First-principles data

formula, symmetry, case, method, remark, isotropic ⁵⁵Mn hyperfine coupling a [MHz], axial ⁵⁵Mn hyperfine coupling b (A∥ = a + 2b) [MHz]
wurtzite gallium nitride, P6_3mc, "complex of boron at the gallium position and manganese at the gallium position, charge 0, spin 2, about C1 symmetry, nucleus: Mn with 4 N at 1.98 to 2.00 Å, part of the defect and with the most spin", DD-PBE0 on HSE06 geometries, "transition-metal guests' couplings missed their lab check; the orbital term is left out, and may be large", -93.0, 17.0
zinc blende Si0.5Ge0.5, -, "interstitial manganese, an ordered alloy, charge +1, spin 2, about C3v symmetry, nucleus: Mn with 4 Si at 2.40 to 2.52 Å and 6 Ge at 2.81 to 2.83 Å, part of the defect and with the most spin", DFT-HSE06, "transition-metal guests' couplings missed their lab check; the orbital term is left out, and may be large", -107, -17.0